| Formula | Symmetry | Method | Incompressibility [GPa] |
|---|---|---|---|
| MgZnCdHgTe4 | I-4 | DFT-r2SCAN | 42 |